DFT results

Q: What does r2SCAN + transition-state theory give for amorphous indium gallium zinc oxide (In:Ga:Zn = 2:1:2 in atomic ratio) with interstitial hydrogen (N = 161 atoms, sample 1) (remark: a learned potential made the glass; not checked against measurements)?
A: The proton-to-deuteron diffusion coefficient ratio at 100 °C is 2.8 and the proton-to-deuteron diffusion coefficient ratio at 200 °C is 2.2.